With PBEsol, we obtain for LaRh3In4 (Im-3m) (remark: doubtful: the cell and its end members may not have kept one structure) an E_mix (ref. RhIn and LaIn, both Pm-3m) of 515.8 meV/atom.